Simulation summary

Al4P3Sb in R3m by GGA-PBEsol → lattice constant a 3.978 Å, lattice constant c 39.26 Å
hexagonal lanthanum oxide, Ce-on-La substitution (Ce_La), 1 in 12 by GGA-PBE → lattice constant a 3.930 Å, lattice constant c 6.179 Å, mean distance from the doped site to its 7 nearest neighbours 2.513 Å, change in volume per atom -0.411 %
NbZrS3Te in P3m1 by PBE+D3(BJ) → lattice constant a 3.427 Å, lattice constant c 12.48 Å
AlSc3 in P6_3/mmc, Y-on-Sc substitution (Y_Sc), 5.56% Y by r2SCAN meta-GGA → lattice constant a 6.351 Å, lattice constant c 5.058 Å, mean distance from the doped site to its 12 nearest neighbours 3.195 Å, change in volume per atom 1.444 %